Computed values

r²SCAN run on Sc2Zr3CoNi4Sn5 (space group C2, no. 5), (110) face finished: surface energy = 1.80 J/m2